Crystal & Symmetry & Functional & 5p orbital population per Ba atom (occupied states) & Occupied Ba 5p band center relative to the Fermi level [eV] & 5d orbital population per Ir atom (occupied states) & Occupied Ir 5d band center relative to the Fermi level [eV] & 3d orbital population per Cu atom (occupied states) & Occupied Cu 3d band center relative to the Fermi level [eV] \\
\hline
orthorhombic Al₅BaCuIr & Imm2 & r2SCAN & 5.9 & -13.23 & 8.3 & -3.26 & 9.7 & -3.96 \\